crystal  space group  theory  energy of mixing from InGa5As6 and InAl5As6 in the P3m1 structure [meV/atom]
indium aluminum gallium arsenide InAl<sub>3</sub>Ga<sub>2</sub>As<sub>6</sub>  P3m1  PET-MAD-S 1.6+D3(BJ) (machine-learned potential)  0.661